- aqueous [Sn(HO2)(OH)5]²⁻ ion, octahedral, singlet, ligand bound by 1 O, protonated at O; ligand, in any protonation state: peroxide: ωB97M-V/SMD//B3LYP-D4 with no outer waters Sn-O(ligand) bond order (Wiberg) 0.43, smallest Wiberg bond order among the Sn–OH bonds 0.46, greatest Wiberg bond index from Sn to a hydroxido ligand 0.53